Simulation summary

Calculations on PtSi3As2 (No. 1) with DFT-r2SCAN yield a most intense Raman peak of 314 cm-1, a percentage share of the strongest Raman line in the spectrum's area of 15, a scattering efficiency of the strongest Raman line of 8700 ×10⁻⁹ per cm per sr, a total Raman scattering efficiency of 59000 ×10⁻⁹ per cm per sr and a mean optical dielectric constant of 18.81. Calculations on Ag2Ta4O11 (No. 167) with DFT-r2SCAN yield a most intense Raman peak of 505 cm-1, a percentage share of the strongest Raman line in the spectrum's area of 20, a scattering efficiency of the strongest Raman line of 270 ×10⁻⁹ per cm per sr, a total Raman scattering efficiency of 1300 ×10⁻⁹ per cm per sr and a mean optical dielectric constant of 5.52. Calculations on CsGaS3 (No. 14) with r²SCAN+rVV10 and r²SCAN yield a most intense Raman peak of 319 cm-1, a percentage share of the strongest Raman line in the spectrum's area of 28, a scattering efficiency of the strongest Raman line of 350 ×10⁻⁹ per cm per sr, a total Raman scattering efficiency of 1300 ×10⁻⁹ per cm per sr and a mean optical dielectric constant of 3.90. Calculations on SrMgB2O5 (No. 14) with DFT-r2SCAN yield a most intense Raman peak of 853 cm-1, a percentage share of the strongest Raman line in the spectrum's area of 16, a scattering efficiency of the strongest Raman line of 11 ×10⁻⁹ per cm per sr, a total Raman scattering efficiency of 69 ×10⁻⁹ per cm per sr and a mean optical dielectric constant of 2.76.